ωB97M-V//ωB97X-D3(BJ) gives the gas-phase reaction Al(CH3CH(CH3)O)(CH3)2 + SiH(OSiH3)3 → AlH(CH3CH(CH3)O)(CH3) + Si(CH3)(OSiH3)3 (second reactant: a molecular model of a hydride; surface modeled: silica) (remark: not checked against measurements) an enthalpy barrier at 298 K with respect to the free reactants on the singlet potential energy surface of 83.7 kJ/mol. HSE06 hybrid DFT predicts that O vacancy with added F near the amorphous HfO2/amorphous InGaZnO4 interface (at a depth of 1.0 Å in amorphous InGaZnO4 from interface 1) (remark: one site in one model) has a total spin magnetization in charge state 0 of 1 μB, a F–Hf bond length, the shortest bond of the F atom, in charge state 0 of 2.066 Å, a partial charge of the fluorine atom from intrinsic atomic orbitals, charge state 0 of -0.55 e and a maximum on-site spin moment from Hirshfeld partitioning, on In, charge state 0 of 0.37 μB. DFT (PBEsol) gives the band of the antisymmetric Hf-Cl stretch of Cl bonded to Hf (2 modes per cell) at the reacting site after the step Ge-H* + HfCl4 → Ge-HfCl3* + HCl on hydrogen-terminated germanium (100)-(2×1) with one hydrogen atom at each end of every dimer (cell area 1.3 nm²) (remark: the product may have lower forms) an intensity-weighted ⟨ν̃_harm⟩ of 392 cm⁻¹. transition-state theory on ωB97M-V//r2SCAN+rVV10 predicts that the reaction O-Hf(MeCp)2(OMe)* + H2O → O-Hf(MeCp)(OH)(OMe)* + MeCpH (co-reactant's ligand exchange; following O-H* + Hf(MeCp)2Me(OMe) → O-Hf(MeCp)2(OMe)* + CH4; the grafted Hf is bonded to one O of the surface) on α-cristobalite SiO2(101) with 4.9 single silanols per nm² (1.63 nm² cell) (remark: r2SCAN+rVV10 missed its lab check on barriers; a higher saddle may lie on the way) has a log10(rate/s⁻¹) per free site from the gas at 1 Torr, 100 °C of -6.3, a log10(rate/s⁻¹) per free site from the gas at 1 Torr, 200 °C of -4.5, a log10(rate/s⁻¹) per free site from the gas at 1 Torr, 300 °C of -3.3, a log10(rate/s⁻¹) per free site from the gas at 1 Torr, 400 °C of -2.4, a log10 k (s⁻¹) for barrier crossing from the adsorbed state, 100 °C of -3.6 and a log10 k (s⁻¹) for barrier crossing from the adsorbed state, 200 °C of -0.1. PBEsol ΔSCF on r2SCAN+rVV10 geometries predicts that an N atom (bonded to 2 C, and to 2 Mo of the surface) of intact adsorbed imidazole on bare Mo(110) (coverage 0.89 per nm²) (remark: not checked against measurements) has a core-level N 1s binding-energy shift (relative to N bonded to 2 C in gaseous imidazole, after adding the adsorbate-free surface's work function) of -1.03 eV. a collision-limit estimate on PBE0-D3(BJ) with Lindemann falloff predicts that the gas-phase reaction CH2CHCHCH2 → CH2CHCCH2 + H (remark: not checked against measurements) has a log10 of an upper bound on the rate constant in s⁻¹ at 300 °C, in 100 Pa of N2 of -18.8. ωB97X-D3(BJ) gives the transition state of the gas-phase oxidative addition Pt(acac)2 + NH3 → PtH(acac)2(NH2) (singlet path; acac: acetylacetonate) an imaginary-mode wavenumber (magnitude) of 1233 cm⁻¹ and a Hirshfeld charge of the first reactant fragment of 0.02 e. ωB97X-D3(BJ) gives gaseous Nb(O)H2⁻ (triplet, anion of: dihydridooxoniobium) a distance between Nb and O of 1.722 Å, a centre-to-ligand Nb–H distance of 1.897 Å, a H–Nb–H interatomic angle of 125 ° and a H–Nb–O angle of 117 °.